Computed values

1. AgNb$_8$ (I4/mmm): GFN1-xTB (tight binding) (remark: without LO-TO splitting) highest Γ-point phonon frequency 207 cm-1